DFT results

T-phase (P42/nmc) ZrO2 (101) film with 2 layers of metal ions and vacuum on both sides, orientation given in the axes of a 3.6 × 3.6 × 5.2 Å cell, both faces clean by r2SCAN+rVV10 (remark: not checked against measurements) -> mean bond length of O bound to 3 cations (at the surface) 2.23 Å, mean Bader charge of O bound to 3 cations (at the surface) -1.35 e, mean bond length of O bound to 4 cations (at the surface) 2.20 Å, mean Bader charge of O bound to 4 cations (at the surface) -1.32 e
the reaction Ir(MeCp)(chd)* → Ir(cyclo[C(CH2)CHCHCHCH])(chd)* + H* on Ir(111) precovered with 5.6 NH per nm², 1.61 nm² cell, chd: 1,3-cyclohexadiene by optB88-vdW//rev-vdW-DF2 (remark: the same calculation in rev-vdW-DF2 missed its lab check on clean surfaces' barriers; the layer has a lower arrangement that the search missed; the barrier may be too high, as the path starts above the reactants' lowest state; the search may have missed a lower arrangement of the layer; it binds differently on the clean surface) -> energy of the transition state less that on the clean surface, both relative to the gas 0.74 eV
the reaction Al(CH3)2ClF* + TaF4* → Ta(CH3)F4* + Al(CH3)ClF* on Al-terminated Al3Ta(110) by rev-vdW-DF2 (remark: this method missed its lab check; the saddle is only one stage's, and another may be higher; the barrier may be too low, as DFT didn't follow the whole path; DFT didn't follow the whole path) -> activation barrier from the separately adsorbed reactants 1.14 eV
a single W adatom on one layer of pseudomorphic Ru on Rh(111) by transition-state theory on PBEsol (remark: not checked against measurements; the added element's arrangement is assumed) -> rate per path of hopping in the easiest direction (25 °C) 970 s⁻¹, rate per path of hopping in the easiest direction (100 °C) 74000 s⁻¹, rate per path of hopping in the easiest direction (250 °C) 1e+07 s⁻¹, rate per path of hopping in the easiest direction (400 °C) 1.6e+08 s⁻¹
Lu3Ni7B2 (space group P6_3/mmc), r2SCAN lattice parameters and atomic positions by PBEsol + Boltzmann transport with a constant mean free path (remark: the same calculation in r2SCAN missed its lab check) -> ordinary weak-field Hall coefficient at 295 K (negative if electron-like) (field along a) -3.83 ×10⁻¹⁰ m³/C, ordinary weak-field Hall coefficient at 295 K (negative if electron-like) (field along c) -2.25 ×10⁻¹⁰ m³/C, ordinary weak-field Hall coefficient at 295 K (negative if electron-like) (averaged over directions) -3.30 ×10⁻¹⁰ m³/C
cubic diamond (C), Va_C–O_C center, charge -1, spin 3/2, about Cs symmetry, nucleus: C with 4 C at 1.53 to 1.55 Å, 6.6 Å from the atom with the most spin by PBEsol on HSE06 geometries (remark: the ground state is unsure) -> isotropic ¹³C hyperfine coupling a 9.77 MHz, axial ¹³C hyperfine coupling b (A∥ = a + 2b) 1.26 MHz, net spin on the atom (in its Voronoi cell) 0.030 electrons
Co(0001)-(1×1)-H with H in fcc sites, reaction HfCl4 → HfCl3* + Cl*, 0.84 nm² periodic slab, gas held at 10 Pa by transition-state theory on rev-vdW-DF2//r2SCAN+rVV10 (remark: this method missed its lab check on sticking probabilities; a higher saddle may lie on the way; another reaction may be faster; the product can fall back, so it assumes a further step that takes 1 s) -> log10 of the net rate per site in s⁻¹, ignoring competing reactions (150 °C) -19.5, log10 of the net rate per site in s⁻¹, ignoring competing reactions (250 °C) -18.2, log10 of the net rate per site in s⁻¹, ignoring competing reactions (350 °C) -17.3, log10 of the net rate per site in s⁻¹, ignoring competing reactions (450 °C) -16.7
adlayer of acac on Mo(321), 1.67 nm² cell, acac: acetylacetonate by r2SCAN+rVV10//rev-vdW-DF2 (remark: not checked against measurements) -> mean formation energy per adsorbate (0.6 per nm², against CH4(g), H2O(g) and H2(g)) 2.20 eV, mean formation energy per adsorbate (1.2 per nm², against CH4(g), H2O(g) and H2(g)) 2.20 eV, mean formation energy per adsorbate (1.8 per nm², against CH4(g), H2O(g) and H2(g)) 2.24 eV, mean formation energy per adsorbate (2.4 per nm², against CH4(g), H2O(g) and H2(g)) 2.29 eV, mean formation energy per adsorbate (3.0 per nm², against CH4(g), H2O(g) and H2(g)) 2.76 eV, mean formation energy per adsorbate (3.6 per nm², against CH4(g), H2O(g) and H2(g)) 3.00 eV